Computed values

When ordered Hf0.5Zr0.5Se2 (space group R-3m, #166) is calculated with r2SCAN, the ΔHf is -1.18 eV per atom.
We ran revPBE on TaV4CN4 (space group P3m1, #156) and found that its density of states within about 0.2 eV of the Fermi energy is 0.426 states/eV per atom.
When NbCrCN (space group P3m1, #156) is calculated with PBEsol, the volume is 9.5 Å³/atom.
When chromatite (CaCrO4) (+0.75% biaxial strain in the (001) plane) is calculated with PBE, the minimum optical phonon frequency ω_min at the Γ point (imaginary modes negative) is 80.08 1/cm, the mean electronic dielectric constant ε∞ is 3.521, the n∞ (orientational average) is 1.876 and the signed birefringence (nε − nω) is 0.120.